Computed values

| Formula | Case | Functional | Remark | Single-layer 2D elastic constant C<sub>11</sub> [N/m] | Single-layer 2D elastic constant C<sub>12</sub> [N/m] |
|---|---|---|---|---|---|
| AbbA BccB-to-AbbA CaaC sliding transition of a parallel GaSe-type InS bilayer | stacking listed bottom to top, anions in uppercase | r2SCAN+rVV10 | not checked against measurements | 67.3 | 20.9 |